Computed values

* clean (10-10) surface of GaN, reaction GeH4(g) → GeH3* + H* (dissociative adsorption; GeH3 goes to the N atom and H to the Ga atom) at two bonded surface atoms (bare Ga and bare N), 1.32 nm² slab cell: r²SCAN+rVV10 Ge–N distance for the bond formed in the reaction, in the product 1.86 angstrom, H–Ga distance for the bond formed in the reaction, in the product 1.55 angstrom